{"compound": "FeCoPtNi", "space_group": "I-4m2", "system": "(100) surface, 3.7 Å film", "method": "r2SCAN", "work function φ [eV]": 4.64}
{"compound": "(110) MoRuAl surface", "space_group": "I4mm, tetragonal", "system": "film 4.2 angstroms in thickness", "method": "HSE06", "remark": "doubtful", "work function φ [eV]": 4.75}